Calculated properties

[r²SCAN+rVV10] α-cristobalite SiO2(101) with 4.9 single silanols per nm², band of the bend of OH bonded to Si (mixed with the Si-O stretch of OH bonded to Si; motion of the slab's own bonds; one mode per cell) at the reacting site before the step O-H* + Ru(EtCp)(dmpd) → O-Ru(dmpd)* + EtCpH (dmpd = 2,4-dimethylpentadienyl), 1.6 nm² cell (remark: such values missed their lab check in r2SCAN+rVV10): harmonic wavenumber = 983 cm-1